DFT results

Task: estimate the r2SCAN shifted to the HSE06 gap result for delta-Y2S3.
Answer: refractive index at long wavelengths 2.42, electronic permittivity 5.87, refractive index at 589 nm 2.56, birefringence at long wavelengths 0.026, birefringence at 589 nm 0.040 and onset of direct absorption at 1 per μm 3.10 eV
Experimentally, Y2S3 (P21/m) has a refractive index of 2.61 (at 589 nm).

Task: estimate the r2SCAN shifted to the HSE06 gap result for NaIn2AlF6 (space group Fm-3m).
Answer: refractive index at long wavelengths 1.81, electronic permittivity 3.29, refractive index at 589 nm 1.87, Abbe number 18, onset of direct absorption at 1 per μm 4.26 eV and theoretical onset above band gap 0.12 eV

Q: What does r2SCAN+rVV10 shifted to the HSE06 gap give for C11H13N2O5PZn (space group P21)?
A: The refractive index at long wavelengths is 1.73, the electronic permittivity is 2.99, the refractive index at 589 nm is 1.77, the birefringence at long wavelengths is 0.155, the birefringence at 589 nm is 0.184 and the Abbe number is 24.

Q: What does r2SCAN+U shifted to the HSE06 gap give for Ca2CoScO6 (space group P21/c)?
A: The refractive index at long wavelengths is 2.75, the electronic permittivity is 7.55, the refractive index at 589 nm is 3.87, the birefringence at long wavelengths is 0.038, the birefringence at 589 nm is 0.194 and the onset of direct absorption at 1 per μm is 1.87 eV.

Task: estimate the r2SCAN shifted to the HSE06 gap result for RbNa2BO3 (space group Pmmn).
Answer: refractive index at long wavelengths 1.58, electronic permittivity 2.48, refractive index at 589 nm 1.59, birefringence at long wavelengths 0.037, birefringence at 589 nm 0.040 and Abbe number 57

Task: estimate the r2SCAN+rVV10 shifted to the HSE06 gap result for Sr2CaPbBr8 (space group P2/m).
Answer: refractive index at long wavelengths 1.85, electronic permittivity 3.42, refractive index at 589 nm 1.90, birefringence at long wavelengths 0.053, birefringence at 589 nm 0.060 and Abbe number 24

Q: What does r2SCAN shifted to the HSE06 gap give for Ba9Nb2(N3)N9 (space group P-1)?
A: The refractive index at long wavelengths is 2.41, the electronic permittivity is 5.81, the refractive index at 589 nm is 2.67, the birefringence at long wavelengths is 0.123, the birefringence at 589 nm is 0.218 and the onset of direct absorption at 1 per μm is 2.31 eV.

Task: estimate the r2SCAN shifted to the HSE06 gap result for Ga2Al2As2O9 (space group Pbam).
Answer: refractive index at long wavelengths 1.86, electronic permittivity 3.45, refractive index at 589 nm 1.89, birefringence at long wavelengths 0.013, birefringence at 589 nm 0.017 and Abbe number 39

Q: What does r2SCAN+rVV10 shifted to the HSE06 gap give for GeS2 (space group Ibam)?
A: The refractive index at long wavelengths is 2.20, the electronic permittivity is 4.82, the refractive index at 589 nm is 2.28, the birefringence at long wavelengths is 0.284, the birefringence at 589 nm is 0.306 and the Abbe number is 20.
In the lab, GeS2 (amorphous) shows a refractive index of 2.2 (at 589 nm).

Task: estimate the r2SCAN shifted to the HSE06 gap result for Sr7Pd4O15 (space group Pc).
Answer: refractive index at long wavelengths 2.32, electronic permittivity 5.39, refractive index at 589 nm 2.50, birefringence at long wavelengths 0.125, birefringence at 589 nm 0.188 and onset of direct absorption at 1 per μm 2.72 eV

Q: What does r2SCAN shifted to the HSE06 gap give for BaTc(PO4)2 (space group C2/m)?
A: The refractive index at long wavelengths is 1.79, the electronic permittivity is 3.21, the refractive index at 589 nm is 1.83, the birefringence at long wavelengths is 0.014, the birefringence at 589 nm is 0.023 and the Abbe number is 28.

Task: estimate the r2SCAN+rVV10 shifted to the HSE06 gap result for Rb2Pm2US6 (space group C2/m).
Answer: refractive index at long wavelengths 2.05, electronic permittivity 4.20, refractive index at 589 nm 2.12, birefringence at long wavelengths 0.152, birefringence at 589 nm 0.183 and Abbe number 18

Task: estimate the r2SCAN shifted to the HSE06 gap result for Fr2KPbF6 (space group Fm-3m).
Answer: refractive index at long wavelengths 1.66, electronic permittivity 2.75, refractive index at 589 nm 1.56, onset of direct absorption at 1 per μm 1.54 eV, theoretical onset above band gap 0.14 eV and onset of direct absorption at 10 per μm 1.54 eV

Task: estimate the r2SCAN+rVV10 shifted to the HSE06 gap result for C10H10Cl5FeN2 (space group Ama2).
Answer: refractive index at long wavelengths 1.87, electronic permittivity 3.50, refractive index at 589 nm 1.95, birefringence at long wavelengths 0.202, birefringence at 589 nm 0.240 and Abbe number 13

Q: What does r2SCAN+rVV10 shifted to the HSE06 gap give for BiIn2Te4 (space group I4/m)?
A: The refractive index at long wavelengths is 3.32, the electronic permittivity is 11.1, the refractive index at 589 nm is 3.98, the birefringence at long wavelengths is 0.349, the birefringence at 589 nm is 0.579 and the onset of direct absorption at 1 per μm is 1.38 eV.

Q: What does r2SCAN shifted to the HSE06 gap give for Mg2CoCr3S8 (space group R-3m)?
A: The refractive index at long wavelengths is 2.66, the electronic permittivity is 7.06, the refractive index at 589 nm is 2.93, the birefringence at long wavelengths is 0.064, the birefringence at 589 nm is 0.110 and the onset of direct absorption at 1 per μm is 2.39 eV.

Q: What does r2SCAN+rVV10 shifted to the HSE06 gap give for C11H10CdN2O5 (space group P-1)?
A: The refractive index at long wavelengths is 1.76, the electronic permittivity is 3.09, the refractive index at 589 nm is 1.80, the birefringence at long wavelengths is 0.351, the birefringence at 589 nm is 0.391 and the Abbe number is 25.

Task: estimate the r2SCAN shifted to the HSE06 gap result for Cs2MgGeO4 (space group Pc).
Answer: refractive index at long wavelengths 1.72, electronic permittivity 2.95, refractive index at 589 nm 1.74, birefringence at long wavelengths 0.003, birefringence at 589 nm 0.003 and Abbe number 48

Task: estimate the r2SCAN+rVV10 shifted to the HSE06 gap result for BaSnSiS4 (space group P21/m).
Answer: refractive index at long wavelengths 2.50, electronic permittivity 6.26, refractive index at 589 nm 2.68, birefringence at long wavelengths 0.075, birefringence at 589 nm 0.094 and onset of direct absorption at 1 per μm 2.64 eV

Q: What does r2SCAN shifted to the HSE06 gap give for Ca3TeO6 (space group R-3)?
A: The refractive index at long wavelengths is 1.81, the electronic permittivity is 3.26, the refractive index at 589 nm is 1.83, the birefringence at long wavelengths is 0.011, the birefringence at 589 nm is 0.011 and the Abbe number is 50.

Task: estimate the r2SCAN shifted to the HSE06 gap result for LiNpO2(AsO4) (space group P-1).
Answer: refractive index at long wavelengths 1.77, electronic permittivity 3.12, refractive index at 589 nm 1.79, birefringence at long wavelengths 0.045, birefringence at 589 nm 0.042 and Abbe number 41

Task: estimate the r2SCAN+rVV10 shifted to the HSE06 gap result for Cs2AgBiI6 (space group Fm-3m).
Answer: refractive index at long wavelengths 2.44, electronic permittivity 5.94, refractive index at 589 nm 2.91, onset of direct absorption at 1 per μm 2.40 eV, theoretical onset above band gap 1.01 eV and onset of direct absorption at 10 per μm 2.50 eV

Task: estimate the r2SCAN+rVV10 shifted to the HSE06 gap result for Rb2LiSbS4 (space group Fddd).
Answer: refractive index at long wavelengths 1.98, electronic permittivity 3.91, refractive index at 589 nm 2.06, birefringence at long wavelengths 0.048, birefringence at 589 nm 0.055 and Abbe number 16

Q: What does r2SCAN+rVV10 shifted to the HSE06 gap give for RbGeAs (space group R3m)?
A: The refractive index at long wavelengths is 3.11, the electronic permittivity is 9.69, the refractive index at 589 nm is 3.64, the birefringence at long wavelengths is 0.292, the birefringence at 589 nm is 1.242 and the onset of direct absorption at 1 per μm is 0.76 eV.

Q: What does r2SCAN+U shifted to the HSE06 gap give for NiCoGaO4 (space group P4122)?
A: The refractive index at long wavelengths is 2.16, the electronic permittivity is 4.68, the refractive index at 589 nm is 2.25, the birefringence at long wavelengths is 0.001, the birefringence at 589 nm is 0.001 and the Abbe number is 18.

Task: estimate the r2SCAN+rVV10 shifted to the HSE06 gap result for CsSrPrBr6 (space group P-31c).
Answer: refractive index at long wavelengths 1.70, electronic permittivity 2.89, refractive index at 589 nm 1.73, birefringence at long wavelengths 0.004, birefringence at 589 nm 0.004 and Abbe number 31

Q: What does r2SCAN shifted to the HSE06 gap give for LiYHfS4 (space group Imma)?
A: The refractive index at long wavelengths is 2.39, the electronic permittivity is 5.72, the refractive index at 589 nm is 2.58, the birefringence at long wavelengths is 0.106, the birefringence at 589 nm is 0.185 and the onset of direct absorption at 1 per μm is 2.54 eV.

Q: What does r2SCAN shifted to the HSE06 gap give for PdSe (space group P42/mbc)?
A: The refractive index at long wavelengths is 4.30, the electronic permittivity is 18.5, the refractive index at 589 nm is 4.80, the birefringence at long wavelengths is 0.150, the birefringence at 589 nm is 0.290 and the onset of direct absorption at 1 per μm is 1.02 eV.

Q: What does r2SCAN shifted to the HSE06 gap give for ZnAlON (space group Pmc21)?
A: The refractive index at long wavelengths is 1.98, the electronic permittivity is 3.90, the refractive index at 589 nm is 2.03, the birefringence at long wavelengths is 0.021, the birefringence at 589 nm is 0.012 and the onset of direct absorption at 1 per μm is 2.88 eV.

Task: estimate the r2SCAN+U+rVV10 shifted to the HSE06 gap result for CsMgCrCl6 (space group P312).
Answer: refractive index at long wavelengths 1.69, electronic permittivity 2.85, refractive index at 589 nm 1.72, birefringence at long wavelengths 0.006, birefringence at 589 nm 0.009 and Abbe number 29

Task: estimate the r2SCAN+rVV10 shifted to the HSE06 gap result for Rb2DyAcSe4 (space group P2/m).
Answer: refractive index at long wavelengths 2.21, electronic permittivity 4.90, refractive index at 589 nm 2.34, birefringence at long wavelengths 0.107, birefringence at 589 nm 0.146 and Abbe number 12

Task: estimate the r2SCAN+rVV10 shifted to the HSE06 gap result for Tl4BrCl3 (space group Pmmm).
Answer: refractive index at long wavelengths 2.32, electronic permittivity 5.38, refractive index at 589 nm 2.46, birefringence at long wavelengths 0.001, birefringence at 589 nm 0.005 and onset of direct absorption at 1 per μm 2.65 eV